{"compound": "Ba2 La1 Nb1 O6", "space_group": "C2/m", "system": "-1.2% biaxial strain in the (001) plane", "method": "PW91", "remark": "doubtful", "hole mass (harmonic mean over directions) [m_e]": 2.839}
{"compound": "Se4 Si1 Ti1", "space_group": "P2", "method": "PBE", "hole mass (harmonic mean over directions) [m_e]": 0.797}
{"compound": "Ge1 Se6 Sn2", "system": "nanosheet", "method": "PBE", "hole mass (harmonic mean over directions) [m_e]": 0.325}
{"compound": "MgO", "space_group": "Fm-3m", "system": "+1.5% uniaxial strain along [110], other dimensions held", "method": "PW91", "hole mass (harmonic mean over directions) [m_e]": 0.850, "energy relative to the unstrained cell [meV/atom]": 2.210, "uniaxial stress, positive in tension [GPa]": 4.729}
{"compound": "Br1 F5 Li6", "space_group": "P2/m", "system": "at 2 GPa", "method": "LDA", "remark": "doubtful", "hole mass (harmonic mean over directions) [m_e]": 0.550}
{"compound": "HfZrGe2O8", "space_group": "P2", "system": "on the lattice of HfZrTi2O8", "method": "PBE", "remark": "doubtful", "hole mass (harmonic mean over directions) [m_e]": 3.089}
{"compound": "Cs4 S4 Se1", "space_group": "P-43m", "method": "PBEsol", "remark": "doubtful", "hole mass (harmonic mean over directions) [m_e]": 6.905}
{"compound": "HfZr3O8", "space_group": "R-3m", "method": "LDA", "hole mass (harmonic mean over directions) [m_e]": 0.714}
{"compound": "ordered Sc0.5In0.5N", "space_group": "R-3m", "method": "LDA", "hole mass (harmonic mean over directions) [m_e]": 0.399, "shear modulus (Hill average) [GPa]": 116.7, "Young's modulus (Hill average) [GPa]": 295.5, "elastic constant C11 [GPa]": 409.0, "elastic constant C12 [GPa]": 124.1}
{"compound": "Sb2 Te3", "system": "nanosheet", "method": "PBE+D3(BJ)", "remark": "doubtful", "hole mass (harmonic mean over directions) [m_e]": 0.579}
{"compound": "Ge2CO6", "space_group": "C222", "system": "at 5 GPa", "method": "r2SCAN", "remark": "doubtful", "hole mass (harmonic mean over directions) [m_e]": 2.763}
{"compound": "ordered In0.5Al0.5N", "space_group": "Pmn2_1", "method": "PBEsol", "hole mass (harmonic mean over directions) [m_e]": 0.428}
{"compound": "Ca4 Cl5 F3", "space_group": "P-43m", "method": "PBEsol", "remark": "doubtful", "hole mass (harmonic mean over directions) [m_e]": 0.993}
{"compound": "Hg1 I6 Pb2", "space_group": "P3m1", "method": "PBEsol+D3", "hole mass (harmonic mean over directions) [m_e]": 0.543}
{"compound": "Al1 Ga1 In1 P3", "space_group": "P3m1", "method": "PW91", "hole mass (harmonic mean over directions) [m_e]": 0.236}
{"compound": "TiPt2S2Se4", "system": "sheet, +1% uniaxial strain along a shortest lattice vector", "method": "GFN1-xTB (tight binding)", "hole mass (harmonic mean over directions) [m_e]": 0.868, "energy relative to the unstrained cell [meV/atom]": 0.456, "uniaxial stress, positive in tension [N/m]": 0.410}